{"compound": "AlCl3 adsorbed on TiN(111) with a full monolayer of NH at the next N lattice sites", "system": "not dissociated, surface concentration 1.08E14 cm-2", "method": "rev-vdW-DF2", "remark": "not checked against measurements; an idealized termination; counts from the monomer, though the vapour can be largely dimers; a bond of the surface opens", "adsorption energy, negative when adsorption is favourable [eV]": -2.15}
{"compound": "F_i in a-In-Ga-Zn-O (In:Ga:Zn = 2:1:1)", "system": "at a site where it rests at charge -1 as a fluoride ion, with F bonded to Ga at 2.10 Å, In at 2.22 Å, Zn at 2.26 Å, Fermi level at the conduction band minimum, against ½F2", "method": "HISS", "remark": "a learned potential made the glass; not checked against measurements; one site in one model", "defect formation energy, q = -1 [eV]": -3.90}
{"compound": "F interstitial in amorphous In-Ga-O (In:Ga = 3:1)", "system": "site of a twofold-coordinated fluoride anion at charge -1, F–Ga and F–In distances of 2.06 and 2.15 Å respectively, Fermi energy at the conduction band edge, with respect to ½F2", "method": "DFT (r2SCAN)", "remark": "a learned potential made the glass; not checked against measurements; one site in one model", "defect formation energy, q = -1 [eV]": -2.58}
{"compound": "low-density a-InGaZnO4 model with ρ = 4.75 g·cm⁻³", "system": "In atom (bonded to 5 O; 3.58 Å from the defect) at an O vacancy holding two H (charge +2; as one H on metal and a hydroxyl; the missing O was bonded to 2 In and 1 Ga; nearest metals Ga at 1.7 Å, In at 2.0 Å, In at 2.3 Å, In at 3.6 Å and Zn at 4.6 Å)", "method": "LAK on r2SCAN geometries", "remark": "such values missed their lab check, which had only other elements; a learned potential made the glass", "indium-115 quadrupolar coupling C_Q [MHz]": 281}
{"compound": "β-Si3N4(0001) with 6.0 NH2/nm² and 6.0 NH/nm²", "system": "band of the Mo-N stretch of N bonded to Mo and Si (mixed with the twist of NH2 bonded to two Si; one mode per cell) at the reacting site before the step N-MoCl4* + NH3 → N-MoCl3(NH2)* + HCl (earlier: MoCl5 binds at N-H and loses Cl as HCl; one surface proton had also moved), in-plane cell area of 1.5 nm²", "method": "rev-vdW-DF2", "d_avg of the bonds involved in the stretching mode [Å]": 1.737}
{"compound": "Al3Zr", "space_group": "I4/mmm", "system": "point defect Co_Al, Al on 4d in the ideal crystal, tetragonal D0_23 polymorph", "method": "DFT (r2SCAN)", "remark": "not checked against measurements; it's magnetic in only some functionals", "formation energy relative to the most stable Co site in the extreme Al-rich limit, where a native defect has zero formation energy [eV]": 1.15, "formation energy relative to the most stable Co site in the extreme Zr-rich limit, where a native defect has zero formation energy [eV]": 0.32, "relative formation energy of Co (most stable site = 0) at chemical potentials midway between the two limits [eV]": 0.32}
{"compound": "Si", "system": "point defect As_i, total spin moment of 0 μB in the +3 charge state and 1 μB in the +2 charge state", "method": "hybrid DFT (HSE06)", "remark": "the same atoms are lower as another defect; it has rearranged away from the named sites; one charge is never the lowest (negative U); one vibration describes it poorly; such values missed their lab check", "Huang–Rhys factor for lattice relaxation after the charge-state change +2 → +3, evaluated in charge state +3": 34, "effective phonon frequency ħΩ for charge state +3 in the +3/+2 configuration coordinate diagram [meV]": 29, "Huang–Rhys factor for lattice relaxation after the charge-state change +3 → +2, evaluated in charge state +2": 4.4, "effective phonon frequency ħΩ for charge state +2 in the +3/+2 configuration coordinate diagram [meV]": 15}
{"compound": "interstitial H at the coincidence interface of tetragonal MoSi2(110) with N-terminated WC-type TaN(0001)", "system": "one solute atom per 0.71 nm², matched at 4:9 surface cells, rotated by 0.1°, TaN strained by 2.8% and 2.5%", "method": "DFT (r2SCAN)", "remark": "this method missed its lab check; an idealized interface, with no sites tried inside the TaN; the host has moments that may be an artifact; the fracture surfaces are metastable", "Rice-Wang change in work of separation per solute atom, solute on the TaN fracture surface (negative if embrittling) [eV]": -0.58, "ΔW_sep (solute on the TaN fracture surface) [J m⁻²]": -0.13}
{"compound": "Al5W", "space_group": "P6322", "system": "off-stoichiometric, +0.2 at.% W", "method": "PBEsol + transition-state theory with r2SCAN vibrations", "remark": "the same calculation in r2SCAN missed its lab check on diffusion in compounds; a lower path may exist", "E_a of the formula-unit net-transport diffusivity (not tracer) at 300 °C, ⊥ c [eV]": 2.82, "base-10 logarithm of the in-plane (basal) formula-unit diffusion coefficient for net, non-tracer transport, in cm²/s, at 100 °C": -40.8, "base-10 logarithm of the in-plane (basal) formula-unit diffusion coefficient for net, non-tracer transport, in cm²/s, at 300 °C": -27.6, "base-10 logarithm of the in-plane (basal) formula-unit diffusion coefficient for net, non-tracer transport, in cm²/s, at 400 °C": -23.9}
{"compound": "In in place of one Ta atom 0.8 Å below the Si-terminated TaSi2(10-12) surface", "system": "In relaxes off the site", "method": "rev-vdW-DF2", "vertical position of In above the clean surface's outermost atoms [Å]": 0.79, "deviation of the indium atom from the regular lattice position [Å]": 1.58, "nearest-neighbor In–Si distance [Å]": 2.79, "Bader charge on In [e]": 0.40, "max. host atom displacement [Å]": 0.84}
{"compound": "a free-standing (110) film of 10 cation layers cut from rock salt (Fm-3m) MgO", "system": "2×2 cell, with 2 HF taken up on each face per 50 Å² cell", "method": "r2SCAN+rVV10", "remark": "not checked against measurements", "longitudinal surface stress along the 5.92 Å edge of the surface cell (negative if compressive) [N/m]": -2.62, "surface stress f_⊥ (perpendicular to the 5.92 Å cell edge, positive for tension) [N/m]": 1.00, "surface shear stress magnitude along the 5.92 Å cell vector [N/m]": 0.00}
{"compound": "gaseous SeO2⁻", "system": "doublet, anion of: selenium dioxide", "method": "ωB97X-D3(BJ)", "ZPE [eV]": 0.132}